Formula	Symmetry	Theory	Total magnetic moment per atom [μB/atom]
orthorhombic VTiO4	Cmmm	LDA	0.2